Simulation summary

Crystal & Space group & System & Functional & Remark & Result \\
\hline
Pd5Ag2Au2Sn3 & Imm2 & - & PET-MAD-S 1.6 (machine-learned potential) & - & energy of formation -0.29 eV/atom \\
Zn₅Te₂SSe₂ & P1 & - & DFT-PBEsol & - & density 5.403 g/cm³; mean distance to the nearest neighbour 2.423 Å; lattice constant a 5.749 Å; lattice constant b 7.037 Å; lattice constant c 7.039 Å; mean distance from S to its 4 nearest neighbours 2.342 Å \\
Al₂Ga₂NP₃ & R3m & neutral antisite Al on the P sublattice (next to 3 Al and 1 Ga), 32-atom simulation cell, with respect to the elemental phases & DFT-PBEsol & - & defect formation energy 3.51 eV \\
Fe3Ir & Pmmn & (100) surface, 8.0 Å film & DFT-PBEsol & doubtful & surface energy 2.83 J/m2 \\
LaInSe₃ & P2₁/m & - & DFT-PBEsol & - & hole mass (harmonic mean over directions) 0.579 m_e \\
Ba4MgIn & P4/mmm & neutral Ba vacancy (4-fold site), 24-atom cell, from the pure elements & DFT-r2SCAN & - & defect formation energy 1.50 eV \\
Si₂CN₄ & Pc & Pd atom occupying a Si lattice site, 1 in every 8 substituted & DFT (LDA) & doubtful: it includes the strain energy of another functional's geometry & substitution energy 7.51 eV \\
GaAlMn₂Ge₂ & Imma & - & SOGGA & - & calculated band gap 0.00 eV \\
ZrSn4S7Se3 & P3m1 & - & HSE06+D3(BJ) & - & calculated widest gap near the Fermi level 1.267 eV; calculated gap between filled and empty levels 1.267 eV \\
LuSeO3Cl & Pnma & (010) surface, 10.2 Å film & DFT-HSE06 & - & mean distance to the nearest neighbour 1.931 Å; distance between the film's outermost nuclei 9.310 Å; shortest distance between two atoms 1.658 Å \\
Mo₅Ta₃ & R3m & - & rVV10 & - & density of states within about 0.4 eV of the Fermi level 0.588 states/eV per atom \\
Ga₂LaGe₂ & P-3m1 & - & DFT-PBEsol & without LO-TO splitting & top optical phonon 214 cm-1 \\